First-principles data

Compound	Symmetry	System	Method	Atomic volume [A^3/atom]
Al3 La2 Lu1 O9	Cmmm	under 5 GPa pressure	DFT-PBE	10